DFT results

Task: estimate the r2SCAN+rVV10 result for monoclinic Sn4S5O [Cm, no. 8].
Answer: mean distance from O to its 3 nearest neighbours 2.127 Å and mean distance from S to its 3 nearest neighbours 2.617 Å